Computed values

When monoclinic KCuTiSe3 (P21/m, #11) is calculated with r²SCAN, the zz component of the K electric-field-gradient tensor in its principal axis system is -1.21 ×10²¹ V/m², the asymmetry parameter of the electric field gradient at K is 0.18, the magnitude of e²qQ/h at the K site is 1.77 MHz, the highest pure quadrupole resonance frequency of potassium is 0.889 MHz, the zz component of the Cu electric-field-gradient tensor in its principal axis system is 1.45 ×10²¹ V/m² and the asymmetry parameter of the electric field gradient at Cu is 0.24. We ran r²SCAN on Rh2InSi (Pmmn) and found that its zz component of the Rh electric-field-gradient tensor in its principal axis system is 8.47 ×10²¹ V/m², its asymmetry parameter of the electric field gradient at Rh is 0.74, its zz component of the In electric-field-gradient tensor in its principal axis system is -12.1 ×10²¹ V/m², its asymmetry parameter of the electric field gradient at In is 0.02, its magnitude of e²qQ/h at the In site is 227 MHz and its highest pure quadrupole resonance frequency of indium is 37.8 MHz.